Computed values

Formula  Symmetry  Functional  Remark  Highest-frequency Γ mode without LO–TO splitting [cm^-1]
La2Co2Si  R-3m  GGA-PBEsol  without LO-TO splitting  395